Computed values

Crystal & Symmetry & Theory & Remark & Result & experiment \\
\hline
MoSi2 & Cccm & Boltzmann equation in r²SCAN & without scattering by electrons & ratio of the best direction's lattice thermal conductivity to the worst's at 300 K by the Boltzmann equation in r2SCAN 1.38; lattice thermal conductivity in its worst direction at 300 K by the Boltzmann equation in r2SCAN 19.60 W/(m K); mean lattice thermal conductivity in r2SCAN at 300 K 23.5 W/(m K) & MoSi2 (tetragonal, I4/mmm): thermal conductivity = 50 W/(m K) \\
monoclinic Cu2GeS3 & Cc & Boltzmann equation in r²SCAN & - & ratio of the best direction's lattice thermal conductivity to the worst's at 300 K by the Boltzmann equation in r2SCAN 1.12; lattice thermal conductivity in its worst direction at 300 K by the Boltzmann equation in r2SCAN 5.69 W/(m K); mean width of the phonons, as a share of their frequency, at 300 K by the Boltzmann equation in r2SCAN 3.46 %; mean lattice thermal conductivity at 300 K by the Boltzmann equation in r2SCAN 6.01 W/(m K) & thermal conductivity = 1.2 W/(m K) (polycrystal, 298 K) \\
Hf2CoCuSn2 & P-42c & Boltzmann equation in r²SCAN & - & ratio of the best direction's lattice thermal conductivity to the worst's at 300 K by the Boltzmann equation in r2SCAN 1.05; lattice thermal conductivity in its worst direction at 300 K by the Boltzmann equation in r2SCAN 11.46 W/(m K); mean width of the phonons, as a share of their frequency, at 300 K by the Boltzmann equation in r2SCAN 0.58 %; mean lattice thermal conductivity in r2SCAN at 300 K 11.6 W/(m K) & - \\
Cu3In2GaSe6 & C2 & Boltzmann equation in r²SCAN & - & ratio of the best direction's lattice thermal conductivity to the worst's at 300 K by the Boltzmann equation in r2SCAN 1.07; lattice thermal conductivity in its worst direction at 300 K by the Boltzmann equation in r2SCAN 5.38 W/(m K); mean width of the phonons, as a share of their frequency, at 300 K by the Boltzmann equation in r2SCAN 2.80 %; mean lattice thermal conductivity in r2SCAN at 300 K 5.59 W/(m K) & - \\